| compound | space group | system | theory | result |
|---|---|---|---|---|
| Mo2IrPt | Pmmm, #47 | - | r²SCAN | interband ε2 (0.5 eV) 44; interband ε2 (0.75 eV) 61; interband ε2 (1 eV) 49; interband ε2 (1.25 eV) 43; interband ε2 (1.5 eV) 48; interband ε2 (2 eV) 40 |
| KGaCr2O8 | C2/m, #12 | - | r²SCAN | mean Bader basin volume (K) 19.9 Å³; mean Bader basin volume (Ga) 6.8 Å³; mean Bader basin volume (Cr) 7.2 Å³; mean Bader basin volume (O) 16.3 Å³ |
| V2Rh5Pt | Amm2, #38 | - | r²SCAN | interband ε2 (0.5 eV) 64; interband ε2 (0.75 eV) 50; interband ε2 (1 eV) 41; interband ε2 (1.25 eV) 48; interband ε2 (1.5 eV) 61; interband ε2 (2 eV) 71 |
| CsYCuBr5 | C2/c | - | r2SCAN+SOC | valence spin splitting 0.00 meV; valence spin splitting coefficient α 0.00 eV Å; conduction spin splitting 0.00 meV; conduction spin splitting coefficient α 0.00 eV Å |
| KSrLaBr6 | P-31c, #163 | - | r2SCAN+rVV10 | mean Bader basin volume (K) 22.6 Å³; mean Bader basin volume (Sr) 19.6 Å³; mean Bader basin volume (La) 21.7 Å³; mean Bader basin volume (Br) 45.7 Å³ |
| Fr2KYBr6 | Fm-3m, #225 | - | r2SCAN+rVV10 | electrons per atom (filled shells, K 3p) 6.0; band centre from the valence band top (filled shells, K 3p) -11.43 eV; electrons per atom (filled shells, Y 4d) 1.7; electrons per atom (filled shells, Br 4p) 5.6; band centre from the valence band top (filled shells, Br 4p) -0.95 eV |
| CsCaP3O9 | Pnma, #62 | - | r²SCAN | mean Bader basin volume (Cs) 35.8 Å³; mean Bader basin volume (Ca) 12.0 Å³; mean Bader basin volume (P) 3.0 Å³; mean Bader basin volume (O) 17.8 Å³ |
| TiCl4 | P21/c | - | r²SCAN | r2SCAN gap without the coupling 3.62 eV |
| LaMgPd2Ge2 | P-3m1, #164 | - | r²SCAN | unscreened plasma energy of free electrons 5.08 eV; least unscreened plasma energy over polarisations 4.17 eV; lowest plasmon 14.37 eV; plasmonic quality −ε1/ε2 at 633 nm 0.17; sunlight absorbed by an opaque piece 44 %; daylight through a 10 nm film 45 % |
| Hf5VSi4 | P4/m, #83 | - | r²SCAN | elastic constant (C11) 304 GPa; elastic constant (C12) 62.8 GPa; elastic constant (C13) 96.5 GPa; elastic constant (C33) 240 GPa; elastic constant (C44) 135 GPa; elastic constant (C66) 96.3 GPa |
| FePt4Au | P4/mmm, #123 | - | r²SCAN | sizes of spin moments (with spin-orbit coupling, Fe) 3.34 μB; net spin moment (with spin-orbit coupling) 3.98 μB per formula unit |
| LaMgIrSi2 | I-4m2 | 193Ir Mössbauer spectrum | r²SCAN | isomer shift against Ir metal (Ir) -0.09 mm/s |